Task: estimate the transition-state theory on r²SCAN+rVV10 result for a lone Ag adatom on 1.5% biaxially compressed Cu(110) (remark: not checked against measurements; the prefactor is assumed, and may be tenfold off).
Answer: exchange rate per path with a surface atom at 25 °C 580000 s⁻¹, exchange rate per path with a surface atom at 100 °C 1.2e+07 s⁻¹, exchange rate per path with a surface atom at 250 °C 3.5e+08 s⁻¹ and exchange rate per path with a surface atom at 400 °C 2.3e+09 s⁻¹

Q: What does DFT-r2SCAN give for an ordered substitutional alloy with F occupying 1/8 of the N sites in TiN (Fm-3m) (neutral Ti8N7F cell of symmetry Fm-3m, in tension along [100], other stresses relaxed)?
A: The strain perpendicular to both the pulling direction and [010] at 1% axial extension is -0.2 %, the strain perpendicular to both the pulling direction and [010] at 2.5% axial extension is -0.5 %, the strain perpendicular to both the pulling direction and [010] at 5% axial extension is -0.9 %, the strain perpendicular to both the pulling direction and [010] at 7.5% axial extension is -1.3 %, the strain perpendicular to both the pulling direction and [010] at 10% axial extension is -1.7 % and the strain perpendicular to both the pulling direction and [010] at 12.5% axial extension is -2.1 %.

Q: What does rev-vdW-DF2 give for the reaction CHCHCHC* + O* → CCHCHC* + OH* on the Pt(111) surface (remark: this method missed its lab check)?
A: The activation energy relative to the separately adsorbed reactants is 1.37 eV.

Q: What does PBE0-D3(BJ) on r²SCAN+rVV10 geometries give for one CO2 molecule in GeSe₂ glass (at one cell's lowest site, centred 3.14 Å from the nearest atom of the undisturbed glass, closest contact C to Se 3.28 Å) (remark: not checked against measurements; a learned potential made the glass)?
A: The insertion energy (from the gas phase, negative when bound) is -0.40 eV.

Q: What does TASK give for oxygen at an interstitial site near the junction of orthorhombic-phase Hf₀.₅Zr₀.₅O₂(100) and amorphous SiO₂ (5.6 Å into the orthorhombic Hf0.5Zr0.5O2 from interface 2, bonded to 2 Hf + 1 O at charge 0, bonded to 2 Hf + 1 Zr at charge -2) (remark: one site in one model; the same calculation in HSE06 missed its lab check)?
A: The (0/-2) charge transition level above the VBM of orthorhombic Hf₀.₅Zr₀.₅O₂ is 1.56 eV.

Task: estimate the TASK result for an O vacancy with added 2 H near the interface of amorphous ZrO2 on amorphous SiO2 (0.3 Å into the amorphous ZrO2 from interface 1) (remark: one site in one model; a metastable level in HSE06; the glass itself may hold the carrier; the same calculation in HSE06 missed its lab check).
Answer: trap energy ET − EV for the +2/+1 transition, with respect to the a-ZrO₂ valence band 3.79 eV, trap energy ET − EV for the 0/-1 transition, with respect to the a-ZrO₂ valence band 4.19 eV and trap energy ET − EV for the -1/-2 transition, with respect to the a-ZrO₂ valence band 4.02 eV

Q: What does r²SCAN molecular dynamics give for the recoil ejection of Ta from the surface of clean TaC(100) surface (kick along the outward normal to the Ta atom, which has 5 Ta-C bonds to the surface and lies 0.18 Å below the highest atom, 0.79 nm² cell at 0 K) (remark: not checked against measurements)?
A: The min. recoil energy required for ejection is 14.3 eV and the threshold recoil energy divided by the unrelaxed removal energy is 1.11.

Q: What does optB88-vdW//rev-vdW-DF2 give for the reaction NH₃* + O* → NH₂* + OH* on Al-terminated Ni₂Al₃(10-11) (remark: not checked against measurements)?
A: The ΔrE for separately adsorbed species is -0.17 eV.